Computed values

chalcopyrite CuBSe2 (space group #122) | r²SCAN | formation energy: -0.19 eV/atom